Computed values

crystal, symmetry, functional, formation energy from the elements [eV/atom]
Li2PbS2Se, Cmc21, LAK, -0.87